## Y2O3 glass, reaction Y-O + HCl → Y-Cl + H-O of one molecule with one Y-O bond, one bond selected for low E_TS, r = 2.19 Å, CN(attacked Y) = 6 O, CN(leaving O) = 3 Y, θ(Y–O–Y) = 113° and 124° relative to the bond
r2SCAN+rVV10 results
remark: this method missed its lab check on reaction energies; a learned potential made the glass; other bonds change too; the search is unsure in glasses with a metal; the molecule falls apart with no barrier; the attacked bond doesn't fully break
free energy of reaction (each gas at 1 bar, 25 °C): -0.62 eV
free energy of reaction (each gas at 1 bar, 400 °C): -0.02 eV
free energy of reaction (each gas at 1 bar, 900 °C): 0.75 eV

## La2Hf2O7 glass, reaction La-O + H2O → La-OH + H-O of one molecule with one La-O bond, one 2.42 Å bond, chosen for its low-lying saddle point, between the attacked La (bonded to 6 O) and the leaving O (bonded to 1 Hf and 2 La, at 104° and 131° to the bond)
r2SCAN+rVV10 results
remark: this method missed its lab check on reaction energies; a learned potential made the glass; other bonds change too; the search is unsure in glasses with a metal; the attacked bond doesn't fully break; the energy may include a settling of the glass
free energy of reaction (each gas at 1 bar, 25 °C): -0.77 eV
free energy of reaction (each gas at 1 bar, 400 °C): -0.13 eV
free energy of reaction (each gas at 1 bar, 900 °C): 0.67 eV

## C96H54 model of a-C:H at 36 at% H, reaction C=C + HCl → C(Cl)-CH of one molecule with one C=C bond, at one 1.32 Å bond picked as typical, with the attacked C bonded to 3 C, and the double bond's other C to 1 H and 2 C at angles of 117° and 122° to the bond
r2SCAN+rVV10 results
remark: this method missed its lab check on reaction energies; the glass is a bond-switching model
free energy of reaction (each gas at 1 bar, 25 °C): 1.20 eV
free energy of reaction (each gas at 1 bar, 400 °C): 1.84 eV
free energy of reaction (each gas at 1 bar, 900 °C): 2.67 eV

## InGaZnO4 glass, reaction Ga-O + NH3 → Ga-NH2 + H-O of one molecule with one Ga-O bond, one scissile bond (1.91 Å, chosen for a low TS), attacked Ga center bound to 5 O, leaving-group O to 2 Ga and 1 In at 104° and 105° to the scissile bond
r2SCAN+rVV10 results
remark: this method missed its lab check on reaction energies; a learned potential made the glass; other bonds change too; the search is unsure in glasses with a metal
free energy of reaction (each gas at 1 bar, 25 °C): 0.69 eV
free energy of reaction (each gas at 1 bar, 400 °C): 1.33 eV
free energy of reaction (each gas at 1 bar, 900 °C): 2.13 eV

## BPSG with an atomic ratio B:P:Si = 3:2:14 (modeled as Si28B6P4O75), reaction Si-O + CH3OH → Si-OCH3 + H-O of one molecule with one Si-O bond, site selected as typical, Si–O distance 1.61 Å, first shell of 4 O for the attacked Si and 2 Si for the leaving O, Si–O–Si = 137°
r2SCAN+rVV10 results
remark: this method missed its lab check on reaction energies; the glass is a bond-switching model
free energy of reaction (each gas at 1 bar, 25 °C): 1.06 eV
free energy of reaction (each gas at 1 bar, 400 °C): 1.75 eV
free energy of reaction (each gas at 1 bar, 900 °C): 2.61 eV

## CaMgSi2O6 glass, reaction Mg-O + NH3 → Mg-NH2 + H-O of one molecule with one Mg-O bond, at one 2.01 Å bond picked for a low transition state, with the attacked Mg bonded to 4 O, and the leaving O to 1 Si, 2 Mg and 1 Ca at angles of 87°, 113° and 126° to the bond
r2SCAN+rVV10 results
remark: this method missed its lab check on reaction energies; a learned potential made the glass; other bonds change too; the search is unsure in glasses with a metal
free energy of reaction (each gas at 1 bar, 25 °C): 0.79 eV
free energy of reaction (each gas at 1 bar, 400 °C): 1.44 eV
free energy of reaction (each gas at 1 bar, 900 °C): 2.25 eV

## amorphous HfSiO4, reaction Si-O + NH3 → Si-NH2 + H-O of one molecule with one Si-O bond, at one 1.59 Å bond picked for a low product, with the attacked Si bonded to 4 O, and the leaving O to 1 Si and 1 Hf at an angle of 103° to the bond
r2SCAN+rVV10 results
remark: this method missed its lab check on reaction energies; a learned potential made the glass; other bonds change too; the search is unsure in glasses with a metal
free energy of reaction (each gas at 1 bar, 25 °C): -0.07 eV
free energy of reaction (each gas at 1 bar, 400 °C): 0.58 eV
free energy of reaction (each gas at 1 bar, 900 °C): 1.38 eV

## SrTiO3 glass, reaction Ti-O + HF → Ti-F + H-O of one molecule with one Ti-O bond, at one 1.84 Å bond picked for a low product, with the attacked Ti bonded to 5 O, and the leaving O to 1 Ti and 4 Sr at angles of 89°, 95°, 105° and 159° to the bond
r2SCAN+rVV10 results
remark: this method missed its lab check on reaction energies; a learned potential made the glass; other bonds change too; the search is unsure in glasses with a metal; the molecule falls apart with no barrier; the attacked bond doesn't fully break
free energy of reaction (each gas at 1 bar, 25 °C): -1.74 eV
free energy of reaction (each gas at 1 bar, 400 °C): -1.17 eV
free energy of reaction (each gas at 1 bar, 900 °C): -0.44 eV

## GeSe2 glass, reaction Ge-Se + H2O → Ge-OH + H-Se of one molecule with one Ge-Se bond, site selected as typical, Ge–Se distance 2.39 Å, first shell of 4 Se for the attacked Ge and 2 Ge for the leaving Se, Ge–Se–Ge = 78°
r2SCAN+rVV10 results
remark: this method missed its lab check on reaction energies; a learned potential made the glass
free energy of reaction (each gas at 1 bar, 25 °C): 0.80 eV
free energy of reaction (each gas at 1 bar, 400 °C): 1.39 eV
free energy of reaction (each gas at 1 bar, 900 °C): 2.11 eV

## ZnSnO3 glass, reaction Sn-O + NH3 → Sn-NH2 + H-O of one molecule with one Sn-O bond, one scissile bond (1.96 Å, chosen for a low TS), attacked Sn center bound to 5 O, leaving-group O to 1 Sn and 2 Zn at 110° and 112° to the scissile bond
r2SCAN+rVV10 results
remark: this method missed its lab check on reaction energies; a learned potential made the glass; other bonds change too; the search is unsure in glasses with a metal; the attacked bond doesn't fully break; includes a lasting rearrangement of the glass
free energy of reaction (each gas at 1 bar, 25 °C): 0.95 eV
free energy of reaction (each gas at 1 bar, 400 °C): 1.61 eV
free energy of reaction (each gas at 1 bar, 900 °C): 2.45 eV

## ZrO2 glass, reaction Zr-O + HBr → Zr-Br + H-O of one molecule with one Zr-O bond, one bond chosen for product stability, 2.01 Å long, coordination 7 O at the attacked Zr and 2 Zr at the leaving O, angle at that O 146°
r2SCAN+rVV10 results
remark: this method missed its lab check on reaction energies; a learned potential made the glass; other bonds change too; the search is unsure in glasses with a metal; the molecule falls apart with no barrier; the attacked bond doesn't fully break
free energy of reaction (each gas at 1 bar, 25 °C): 0.16 eV
free energy of reaction (each gas at 1 bar, 400 °C): 0.78 eV
free energy of reaction (each gas at 1 bar, 900 °C): 1.58 eV

## Zr2Al2O7 glass, reaction Zr-O + HCl → Zr-Cl + H-O of one molecule with one Zr-O bond, at one typical 2.18 Å bond of the attacked ZrO7 unit, leaving-group O attached to 1 Al and 3 Zr, its other bonds at 99°, 99° and 131° to this one
r2SCAN+rVV10 results
remark: this method missed its lab check on reaction energies; a learned potential made the glass; other bonds change too; the search is unsure in glasses with a metal; the molecule falls apart with no barrier; the attacked bond doesn't fully break; includes a lasting rearrangement of the glass
free energy of reaction (each gas at 1 bar, 25 °C): 2.68 eV
free energy of reaction (each gas at 1 bar, 400 °C): 3.31 eV
free energy of reaction (each gas at 1 bar, 900 °C): 4.13 eV